{"formula": "ScRhIr₂B₂", "sg": "Cmmm", "xc": "DFT-r2SCAN", "B0 [GPa]": 260}
{"formula": "Tm₂SiO₅", "sg": "P2₁/c", "xc": "DFT-r2SCAN", "B0 [GPa]": 117}